Calculated properties

As4Te3S3 (P21) was studied in DD-r²SCANH with spin-orbit coupling, where its computed band gap equals 1.82 eV.

AgLi4Cl5 (I4/mmm) (temperature: 300, carriers: electrons, doping: 19) was studied in AMSET in r²SCAN with spin-orbit coupling, where its electron mobility at 300 K (AMSET) equals 11 cm2/V·s and its Seebeck coefficient calculated with AMSET at 300 K and an electron concentration of 10¹⁹ cm⁻³ equals -230 uV/K.

Within r²SCAN, strontium hafnate (P4/mbm) is found to have an average volume per atom of 13.7 A^3/atom.

Heusler AlTiCu2 was studied in r²SCAN, where its charge-current spin polarization Pj (majority spin positive) equals 0.0 %, its lowest Drude plasma frequency in any crystal direction equals 4.88 eV, its max. eigenvalue of the ωp tensor equals 4.88 eV, its bulk resistivity times mean free path, ρ0λ equals 11.5 10⁻¹⁶ Ω m², its ρλ along the best axis equals 11.5 10⁻¹⁶ Ω m² and its resistivity times electron mean free path along the axis where the product is largest equals 11.5 10⁻¹⁶ Ω m².

Within r²SCAN, Li2CuSn (F-43m) is found to have a 300 K resistivity of 8-nm-wide square nanowires calculated with the r²SCAN functional of 19.5 uOhm cm.

Within r²SCAN, Au3K3Sb2 (R-3m) is found to have a theoretical density of 6.46 g cm⁻³ and an energy of cohesion of 2.79 eV/atom.

ThMoSi (P4/nmm) was studied in r²SCAN+rVV10, where its formation enthalpy equals -0.42 eV/atom.

Experiment gives BiTeI (P-3m1) a band gap of 0.38 eV. BiTeI (F-43m) was studied in HSE06, where its computed Eg (direct) equals 2.35 eV.